Simulation summary

## AlAs$_{4}$GaIn$_{2}$ (Pmm2), neutral As-on-In antisite, cell size N$_{atoms}$ = 32
PBE results
mean radial displacement of the defect's first coordination shell (positive outward): -0.012 Å
max. displacement of host atoms: 0.039 Å